First-principles data

When an Al atom occupying a Si lattice site (Al_Si) in zircon (ZrSiO4) (charge 0, spin 1/2, about Cs symmetry, nucleus: Zr with 8 O at 2.07 to 2.30 Å, 2.22 Å from the atom with the most spin) is calculated with HSE06 hybrid DFT (remark: a lower, rearranged state exists), the net spin on the atom (in its Voronoi cell) is -0.010 electrons, the net s spin on the atom (in its PAW sphere) is -0.002 electrons, the net p spin on the atom (in its PAW sphere) is -0.001 electrons and the net d spin on the atom (in its PAW sphere) is -0.008 electrons.
When 2H-stacked MoTe2 (P63/mmc) in which sulfur substitutes for 2.08% of the tellurium atoms (impurity density 5.4×10²⁰ cm⁻³) (bulk layered crystal, periodic array of neutral dopants, at the undoped r2SCAN+rVV10 lattice, no spin-orbit coupling) is calculated with HSE06 on r²SCAN+rVV10 geometries (remark: not checked against measurements), the shift of the valence band edge on doping (aligned at the host's cores) is 0.018 eV, the spectral weight kept by the valence band edge is 99 %, the share of the valence band edge on S is 0.9 %, the shift of the conduction band edge on doping (aligned at the host's cores) is 0.014 eV, the spectral weight kept by the conduction band edge is 96 % and the share of the conduction band edge on S is 0.3 %.
We ran r²SCAN+rVV10 on the reaction Cu(CH3COO)* + Cl* + CH3COOH(g) → Cu(CH3COO)2* + HCl(g) at a top Cu atom (originally bonded to 4 Cl) on CuCl2(001) (1.67 nm² cell) (remark: not checked against measurements; a lower magnetic state may exist) and found that its reaction energy of the ligand's uptake is 0.41 eV.
We ran rev-vdW-DF2 on TiCl4 on CH3-covered C54 TiSi2(111) (Si-terminated, initially 8.8 CH3/nm²) (1.36 nm² cell) (remark: the surface itself rearranges; an adsorbed state may be short-lived; may include a further rebuilding of the surface) and found that its longest Ti-Cl bond length within the adsorbate is 2.22 Å.
We ran RPBE on BAs (F-43m, #216) (in tension along [221], other stresses relaxed) (remark: the same calculation in r2SCAN missed its lab check) and found that its ideal tensile strength (first peak of the true stress) is 25.6 GPa.
We ran HSE06 hybrid DFT on a Ga dangling bond (backed by three N) with added SH near the interface of SiO2 on the polar faces of GaN (0.7 Å into the GaN from interface 1, the Ga face, (0001), of GaN against SiO2) (remark: one site in one model; its depth differs with its charge) and found that its net spin moment (charge state +1) is 1 μB and its largest Hirshfeld spin of one atom, on S (charge state +1) is 0.63 μB.
We ran RPBE//r²SCAN+rVV10 on the reaction Al* + 3 F* + 3 Sn(acac)2(g) → Al vacancy + Al(acac)3(g) + 3 SnF(acac)(g) at a top Al atom (originally bonded to 6 F) on α-AlF3(01-12) at its sixfold site (1.92 nm² cell) (remark: r2SCAN+rVV10 missed its lab check on which materials etch) and found that its overall reaction energy per atom removed is 1.41 eV.
We ran PBEsol on r²SCAN geometries on La on Mo's site in Mo3Si (Pm-3n) (rich limits set by the pure elements or spontaneous vacancies, ignoring other compounds) (remark: not checked against measurements) and found that its solution energy (Mo-rich, La from bulk La) is 3.60 eV and its solution energy (Si-rich, La from bulk La) is 3.11 eV.
We ran PBEsol ΔSCF on r²SCAN geometries on the vacancy–Si complex (V_B–Si_B) in BN (F-43m, #216) (charge -2, atom: Si with 4 N at 1.61 to 1.74 Å, part of the defect) (remark: such values missed their lab check; the frozen core may make Si's shifts 10 to 20% too large) and found that its core-level Si 2p binding-energy shift (relative to Si on B's site at charge +1) is -2.40 eV.
When an O atom (bonded to 1 In and 3 Ga; 3.09 Å from the defect) at an O vacancy (charge +2; the missing O was bonded to 2 In and 1 Ga; nearest metals Ga at 2.0 Å, In at 2.1 Å, In at 2.5 Å, In at 3.0 Å and In at 3.2 Å) in amorphous InGaO_x (In/Ga = 1/2) is calculated with HSE06 on r²SCAN geometries (remark: such values missed their lab check; a learned potential made the glass), the quadrupole coupling C_Q of ¹⁷O is -3.36 MHz.
We ran r2SCAN meta-GGA on a Ga interstitial (Ga_i) in GaP (net spin 0 μB at charge +3 and 1 μB at charge +2) (remark: one charge would lose its carrier to a band) and found that its mass-weighted displacement ΔQ between the charge states (+3/+2) is 0.97 amu^½ Å and its largest displacement of an atom between the charge states (+3/+2) is 0.05 Å.
When vanadium (V, which isn't a vacancy) on Si's site in Si2N2O (Cmc21) (charge -1, spin 1, about C1 symmetry, nucleus: N with 2 Si at 1.67 Å and 1 V at 1.95 Å, 1.95 Å from the atom with the most spin) is calculated with HSE06 hybrid DFT, the principal ¹⁴N hyperfine value (smallest in size) is -3.96 MHz, the principal ¹⁴N hyperfine value (middle in size) is -4.41 MHz, the principal ¹⁴N hyperfine value (largest in size) is -4.79 MHz and the core-polarization part of the isotropic ¹⁴N hyperfine coupling is -0.05 MHz.